| compound | symmetry | system | method | remark | enthalpy of solution from the pure element [eV] |
|---|---|---|---|---|---|
| Fe3Si | Fm-3m | dilute Sb solute | r²SCAN | it replaces Si; with a chemical potential of -0.62 eV for the replaced atom | 1.27 |